First-principles data

Within WC, rhombohedral YGaO3 in R3c, rhombohedral (remark: doubtful: it includes the strain energy of another functional's geometry) is found to have a ΔE_mix vs. R-3c Y2O3 and R-3c Ga2O3 of 3.499 meV per atom.